Calculated properties

| Formula | Symmetry | Functional | Result |
|---|---|---|---|
| Li3PTeSe3 | Cm | PET-MAD-S 1.6+D3(BJ) (machine-learned potential) | volume 23.6 Å³ per atom |
| Fe₂CoPd₃ | P2/m, monoclinic | PET-OMat-S (machine-learned potential) | isotropic shear modulus μ (Hill approximation) 71.59 GPa; E_VRH 184.4 GPa; Poisson's ratio (Voigt–Reuss–Hill average) 0.288; aggregate compressional wave velocity VP 4.918 km/s; vt (polycrystal) 2.685 km/s; ΘD (elastic) 373.0 K |